DFT results

Q: What does PET-OMat-S (machine-learned potential) give for CuPt4U [F-43m]?
A: The volume per atom is 17.5 A^3/atom.

Task: estimate the hybrid DFT (HSE06) result for AlIn2P2As [P3m1] (under biaxial strain of +1.6% in the (0001) plane).
Answer: lattice strain Δd/d0 of the (0001) planes -0.813 %